Computed values

Within DFT (r2SCAN), B2 MgLa (Pm-3m) is found to have a total EPC strength λ of 0.629 and a mean free path l$_{e}$ of conduction electrons at 300 K of 2.903 nm.
B2 SrCd was studied in DFT (LDA), where its theoretical E$_{g}$ equals 0.00 eV.